BaCo<sub>2</sub>CO (space group Fmmm, #69) by DFT-PBEsol -> magnetic moment per atom 0.00 Bohr magnetons per atom
RuFeCTe (space group Pmn2<sub>1</sub>, #31) by DFT-HSE06 -> magnetic moment per atom 0.00 Bohr magnetons per atom
Li<sub>4</sub>MnF<sub>8</sub> (space group P2, #3) by PBE+U -> magnetic moment per atom 0.23 Bohr magnetons per atom
Mn<sub>2</sub>NiPdSb<sub>2</sub> (space group R3m, #160) by DFT-PBEsol -> magnetic moment per atom 1.34 Bohr magnetons per atom